Q: What does r2SCAN+rVV10 give for the band of the bend of OH bonded to Hf and Si (the lower in wavenumber of 2 such; one mode per cell) at the reacting site before the step Hf-O-H* + SiH(NMe2)3 → Hf-O-SiH(NMe2)2* + HNMe2 (earlier: HfCl4 binds at O-H and loses Cl as HCl, then H2O replaces the grafted group's Cl with OH, releasing HCl (three times)) on hydroxylated (101) face of α-cristobalite SiO2 with 4.9 OH nm⁻² present as single silanols (simulation cell of 1.6 nm²) (remark: less sure, as it couples to atoms that were held)?
A: The relative contribution of the named vibration to the band is 63 %.